Simulation summary

compound & space group & system & method & remark & result \\
\hline
orthorhombic Ag$_3$Ru$_4$Te$_8$SBr & Pmn2$_1$ & - & r2SCAN+rVV10 & - & cell volume per atom 22.5 A^3/atom \\
orthorhombic Zn$_2$Mo$_5$Te$_{12}$ & Fmm2 & - & r2SCAN+rVV10 & - & enthalpy of formation -0.31 eV/atom \\
PbSn3Se4 & R3m & - & r2SCAN+rVV10 & - & B$_0$ 44 GPa \\
rhombohedral CdInPS & R3m & - & HSE06 with spin-orbit coupling where it matters, over all directions & - & electron band mass 0.13 m_e \\
tetragonal ordered Mg$_{0.5}$Zn$_{0.5}$S & P-4m2 & - & hybrid DFT (HSE06) & - & cell volume per atom 21.3 A^3/atom \\
spinel MgIn2O4 & Fd-3m & - & DFT (r2SCAN) & - & enthalpy of formation -2.13 eV/atom \\
tetragonal LaBiHf$_2$O$_7$ & P4$_3$ & - & DFT (r2SCAN) & - & enthalpy of formation -3.25 eV/atom \\
hexagonal CsBaSb & P6$_3$/mmc & temperature: 300 & DFT (r2SCAN) & - & κ$_L$ along c at 300 K (r2SCAN-BTE) 0.75 W m⁻¹ K⁻¹ \\
tetragonal CsCo$_2$P$_2$ & I4/mmm & - & r2SCAN, from the Fermi surface & - & mean free-carrier plasma frequency ω$_{pl}$ 3.15 eV \\
Pr2CuSn4 & Pnma & - & DFT-PBEsol & - & shear modulus 37 GPa; Young's modulus (Y) 95 GPa \\
hexagonal Mg$_2$BiN & P6$_3$/mmc & (10-12) surface & DFT (r2SCAN) & perhaps lowered by a distortion & surface energy γ 0.80 J/m2 \\
orthorhombic Cs$_2$NdReN$_4$ & Pmn2$_1$ & - & DD-r2SCANH & 4f levels left out & computed band-gap energy 3.55 eV \\
cubic NaAuGe$_2$Cl$_6$ & Pa-3 & - & DFT (r2SCAN) & - & cell volume per atom 28.5 A^3/atom \\
AgCuHgZnBr6 & C2 & - & r2SCAN+rVV10 & - & shear modulus 8 GPa; Young's modulus (Y) 22 GPa \\
trigonal FeCoGa & P-3m1 & - & DFT (r2SCAN) & - & enthalpy of formation -0.14 eV/atom \\
cubic Sc$_4$Ru$_3$Al & Im-3m & (100) surface & DFT (r2SCAN) & - & electron work function 3.25 eV \\
trigonal ZnGeTeO$_6$ & P312 & - & DFT (r2SCAN) & - & enthalpy of formation -1.45 eV/atom \\
cubic Ir$_4$Zn$_3$Al & Im-3m & (321) surface & DFT (r2SCAN) & - & surface energy γ 2.35 J/m2 \\
double perovskite La$_2$MgGeO$_6$ & - & - & hybrid DFT (HSE06) & - & cell volume per atom 11.7 A^3/atom \\
CaLa2Si2S2 & R-3m & - & DFT (r2SCAN) & - & E$_{compound}$ − E$_{competing}$ phases -5 meV per atom; density of states at the Fermi energy 0.24 per eV per atom \\
cubic ZnPd$_3$Se$_4$ & P-43n & - & hybrid DFT (HSE06) & - & computed band-gap energy 0.07 eV \\
tetragonal CsCuSiS$_4$ & I4/mcm & - & hybrid DFT (HSE06) & - & computed band-gap energy 1.84 eV \\
monoclinic trifluoroamine oxide (NOF$_3$) & P2$_1$/c & - & r2SCAN+rVV10 & - & cell volume per atom 12.3 A^3/atom \\
hexagonal ordered W$_{0.5}$Mo$_{0.5}$Se$_2$ & P-6m2 & carriers: holes & a model fitted to full electron-phonon transport (PBEsol, on bands fitted to HSE06's) & - & peak directionally averaged thermoelectric power factor for holes, predicted by a model fit to full matrix elements 28 μW/(cm K²) \\